When demicheleite-(Cl) (BiSCl) is calculated with HSE06+D3, the total magnetic moment per atom is 0.00 μ_B/atom.
We ran r2SCAN on HgNa in P6_3/mmc, #194 and found that its crystallographic density D_x is 6.95 g/cm³, its decomposition energy (negative if stable) is 59 meV per atom, its cohesive energy (E_coh) is 0.98 eV atom⁻¹ and its DOS(E_F) is 0.40 per eV per atom.
We ran r2SCAN on KMn2Zn2As3 in P-4m2 and found that its mean atomic volume is 21.9 Å³/atom.
When Li2CuFeO4 in I-4m2 is calculated with r2SCAN+U, the total magnetic moment per atom is 0.00 μ_B/atom.
We ran a test of r2SCAN+U's magnetic order (no splitting calculated) on TiMnF5 in C2/c, #15 and found that its average altermagnetic spin splitting (HSE06) is 0.000 eV.
We ran r2SCAN+rVV10 on Hg2TlSbTe4 in P-3m1, #164 and found that its shear modulus is 10 GPa and its E is 29 GPa.
We ran r2SCAN on HgMo3Te3 in P63/m and found that its mean atomic volume is 28.2 Å³/atom.
When Mo5Si2P in I4/mcm, #140 is calculated with PBE, the formation energy from the elements is -0.36 eV atom⁻¹.
We ran r2SCAN+rVV10 on ScLiK2Br6 in Fm-3m, #225 and found that its mean atomic volume is 29.4 Å³/atom.
We ran r2SCAN+rVV10 on CuMnTe2 in I-42d and found that its largest atomic magnetic moment is 4.17 μB, its saturation magnetic polarisation J_s is 0.43 T, its magnitude of the spin polarization at the Fermi level is 100 % and its ferromagnetic stabilization energy relative to the lowest competing magnetic order is 74.6 meV per magnetic atom.
When Lu2NaHF6 in P3, #143 is calculated with HSE06, the mean atomic volume is 12.1 Å³/atom.
We ran r2SCAN on NbZr3CeN5 in R3m, #160 and found that its crystallographic density D_x is 7.74 g/cm³, its cohesive energy (E_coh) is 6.90 eV atom⁻¹ and its DOS(E_F) is 0.41 per eV per atom.
When CrB2O3F2 in C2/m is calculated with HSE06, the theoretical band-gap energy is 3.27 eV.
We ran r2SCAN+rVV10 on Ni8Mn5Ge3 in Pm-3m, #221 and found that its formation energy from the elements is -0.28 eV atom⁻¹.
We ran r2SCAN on Gd2UO3N2 in R-3m and found that its crystallographic density D_x is 9.70 g/cm³, its decomposition energy (negative if stable) is 66 meV per atom and its cohesive energy (E_coh) is 6.80 eV atom⁻¹.
We ran r2SCAN on CsFeSeF in Ima2 and found that its crystallographic density D_x is 4.45 g/cm³, its decomposition energy (negative if stable) is 199 meV per atom and its cohesive energy (E_coh) is 3.69 eV atom⁻¹.